First-principles data

compound  space group  system  functional  remark  formation energy [eV]
SnGe11Si2  Cm  neutral Ge vacancy (site 9 of 11), 42-atom cell, from the pure elements  GGA-PBEsol  doubtful  2.12
CdHg4Se3Te2  Cm  neutral Te vacancy (next to 2 Cd and 2 Hg), 30-atom cell, from the pure elements  HSE  doubtful: it includes the strain energy of another functional's geometry  1.66
Ge3PO4F3  P1  neutral F interstitial, 33-atom cell, from the pure elements  WC  doubtful: it includes the strain energy of another functional's geometry  -1.79
LaY4Se5  R-3m, #166  neutral missing Se atom (site 3 of 3), supercell size: 30 atoms, reference: pure elements  r²SCAN  -  4.60
MoNi7  P-6m2  neutral Mo-on-Ni antisite (site 3 of 3), 24-atom cell, Mo-rich  vdW-DF3-opt2  doubtful: it includes the strain energy of another functional's geometry  0.36
Pb8Se3Te5  Pmm2  neutral Pb vacancy (site 2 of 6), 32-atom cell, from the pure elements  PET-MAD-S 1.6 (machine-learned potential)  -  1.09
Ga3Al3NAs5  Pm, #6  neutral missing Al atom (next to 2 N), supercell size: 24 atoms, reference: pure elements  GGA-PBEsol  -  2.94
Hf4MoC3N2  R-3m, #166  neutral missing Hf atom (site 1 of 2), supercell size: 30 atoms, reference: pure elements  HSE  doubtful: it includes the strain energy of another functional's geometry  5.50
Pd9CuIn2  P4/mmm  neutral Cu-on-In antisite, 24-atom cell, from the pure elements  GGA-PBEsol  -  1.70
MgPbSnS3  P3m1, #156  neutral Pb-on-Sn antisite defect, supercell size: 24 atoms, reference: pure elements  r²SCAN  -  -0.56
HfTi4C2N3  C2/m, #12  neutral missing N atom (next to 2 Hf and 4 Ti), supercell size: 30 atoms, reference: pure elements  GGA-PBEsol  -  2.91
FeCo2PdNi4  P-4m2  neutral Ni vacancy (next to 4 Co, 2 Fe, 4 Ni and 2 Pd), 32-atom cell, from the pure elements  SevenNet-l3i5 (machine-learned potential)  -  1.33
BaPdCu5P2  P4/mmm, #123  neutral P-on-Pd antisite defect, supercell size: 36 atoms, reference: pure elements  r²SCAN+SOC  doubtful: it includes the strain energy of another functional's geometry  -0.19
InGaAlAs3  C2, #5  neutral In-on-Ga antisite defect (site 1 of 2), supercell size: 36 atoms, reference: pure elements  HSE  doubtful: it includes the strain energy of another functional's geometry  0.28
Sc2Ga2GeO8  C2/m, #12  neutral missing Sc atom, supercell size: 26 atoms, reference: pure elements  GGA-PBEsol  -  12.80
BaRhPd2Ga4  R-3m  neutral Ga vacancy (13-fold site), 32-atom cell, from the pure elements  r²SCAN+SOC  doubtful: it includes the strain energy of another functional's geometry  1.42